DFT results

| Compound | Symmetry | Case | lab value | Theory | Bulk modulus [GPa] |
|---|---|---|---|---|---|
| Hg1 O2 Sr1 | R-3m, rhombohedral | - | - | DFT (PBEsol) | 62 |
| C1 Hf1 N1 Zr1 | P4/mmm, tetragonal | - | - | SevenNet-0 (machine-learned potential) | 252 |
| Al3 Ga1 P4 | P-43m, cubic | - | - | DFT (PBEsol) | 87 |
| rock-salt ScAs | - | - | - | PET-OMAD-S (machine-learned potential) | 89 |
| K2 Li2 S1 Te1 | Imma, orthorhombic | - | - | DFT (LDA) | 27 |
| Ag1 Al2 Ti1 | I-4m2, tetragonal | - | - | DFT (r2SCAN) | 113 |
| Ag1 Ir2 Ti1 | P4/mmm, tetragonal | - | - | PET-OMAD-S (machine-learned potential) | 242 |
| Al2 Cu1 Rh1 | P4/mmm, tetragonal | - | - | PET-OMat-S (machine-learned potential) | 147 |
| B2 CaCd | Pm-3m | - | - | MACE-MPA-0 (machine-learned potential) | 27 |
| zinc-blende AlAs | F-43m | -1.6% biaxial strain in the (110) plane | unstrained AlAs (zincblende, F-43m): bulk modulus 77 GPa | DFT (PBEsol) | 79 |
| Pd2GeSi | Pmm2 | - | - | DFT (PBEsol) | 158 |
| L12 YAl3 | - | - | - | DFT (PBEsol) | 81 |